DFT results

1. Na4NpO5 (space group I4/m): r2SCAN+U free path beyond which half of the heat is carried at 300 K by the Boltzmann equation in r2SCAN+U 52.2 nm, share of the heat-carrying phonons' scattering that is by four-phonon collisions at 300 K by the Boltzmann equation in r2SCAN+U 14.0 %
2. F8 Si1 V1 (space group Pmna): r2SCAN+U+rVV10 shear modulus 20 GPa, Young's modulus 50 GPa